PET-OMat-S (machine-learned potential) gives Ti4CoNi3 (space group P-1) (P-1 order with 50% unlike pairs) a transverse speed of sound in a polycrystal of 2.395 km/s and an elastic Debye temperature of 337.3 K. DFT-r2SCAN gives trigonal Al2In4P3As3 (space group #156) a transverse speed of sound in a polycrystal of 2.789 km/s and an elastic Debye temperature of 315.6 K. GFN1-xTB (tight binding) predicts that triclinic ZnAg2Br2I2 (space group #1) has a transverse speed of sound in a polycrystal of 1.130 km/s and an elastic Debye temperature of 116.2 K. PET-MAD-S 1.6 (machine-learned potential) gives monoclinic ScYN2 (space group #12) a transverse speed of sound in a polycrystal of 5.083 km/s and an elastic Debye temperature of 707.7 K. DFT-PBEsol gives monoclinic SbNO (space group #9) a transverse speed of sound in a polycrystal of 1.480 km/s and an elastic Debye temperature of 180.9 K. DFT-r2SCAN gives rhombohedral Cu4Ti3Mg (space group #166) a transverse speed of sound in a polycrystal of 2.739 km/s and an elastic Debye temperature of 375.9 K. PET-OMat-S (machine-learned potential) predicts that orthorhombic Pd6FeMg (space group #63) has a transverse speed of sound in a polycrystal of 2.198 km/s and an elastic Debye temperature of 296.6 K. DFT-r2SCAN predicts that TiMnIrRu (space group P42/mmc) has a transverse speed of sound in a polycrystal of 3.131 km/s and an elastic Debye temperature of 429.7 K. DFT-PBEsol predicts that hexagonal SnMn3 (space group #194) (at 2 GPa) has a transverse speed of sound in a polycrystal of 2.975 km/s and an elastic Debye temperature of 420.2 K. DFT-HSE06 gives tetragonal GaFeNi2N (space group #123) a transverse speed of sound in a polycrystal of 3.188 km/s and an elastic Debye temperature of 477.9 K. MACE-MPA-0 (machine-learned potential) gives trigonal Sn4CuAuPd2 (space group #149) a transverse speed of sound in a polycrystal of 1.516 km/s and an elastic Debye temperature of 184.0 K. PET-OMat-S (machine-learned potential) predicts that tetragonal GaAlSSe2 (space group #78) has a transverse speed of sound in a polycrystal of 2.344 km/s and an elastic Debye temperature of 252.8 K.